First-principles data

Q: What does r2SCAN give for orthorhombic Ba3Ag4Ge4 [#71]?
A: The compression modulus is 52 GPa.

Task: estimate the r2SCAN result for NbFe4Pt [F-43m].
Answer: compression modulus 201 GPa

Task: estimate the r2SCAN result for CaYIr6B4 [Pmmm].
Answer: compression modulus 252 GPa

Task: estimate the r2SCAN result for triclinic Ge7Si9 [#1].
Answer: compression modulus 86 GPa